Computed values

## clean Si(100)-p(2×2) with buckled dimers, surface Si atom (bonded to 3 Si, and to S of the adsorbate; 0.5 Å below the adsorbate-free surface's top heavy atom) beside intact adsorbed EtSH, θ = 0.85 nm⁻²
r2SCAN+rVV10 results
remark: at best metastable, as a reacted form is lower
shortest Si–Si bond length: 2.36 Å
upper end of the Si–Si bond-length range: 2.41 Å
Si(surface)-S(adsorbate) bond distance: 2.31 Å

## pristine (001) facet of C54-type TiSi2, surface Si atom (bonded to 2 Si and 4 Ti, and to 2 Si of the adsorbate; 0.1 Å above the adsorbate-free surface's top heavy atom) beside intact adsorbed Si2H6, θ = 0.64 nm⁻²
r2SCAN+rVV10 results
remark: the thin slab distorts; the surface is metastable, as it has a lower form; partly dissociated, with a bond stretched by over 18%; at best metastable, as a reacted form is lower
shortest Si–Si bond length: 2.52 Å
upper end of the Si–Si bond-length range: 2.60 Å
d_min(Si–Ti): 2.58 Å
maximum Si–Ti bond length: 2.86 Å
shortest bond length Si-Si (to the adsorbate): 2.39 Å
longest bond length Si-Si (to the adsorbate): 2.42 Å

## bare Si0.5Ge0.5(100) in the p(2×2) buckled-dimer reconstruction, surface Si atom (bonded to 2 Si and Ge, and to N of the adsorbate; 0.6 Å below the adsorbate-free surface's top heavy atom) beside reacted SiMe2(NMe2)2 (split into C4H12NSi (on Ge and Si) and C2H6N (on Si)), θ = 0.82 nm⁻²
r2SCAN+rVV10 results
remark: one random arrangement of the alloy; other products may be lower
shortest Si–Si bond length: 2.33 Å
upper end of the Si–Si bond-length range: 2.40 Å
Si-Ge bond distance: 2.51 Å
Si(surface)-N(adsorbate) bond distance: 1.96 Å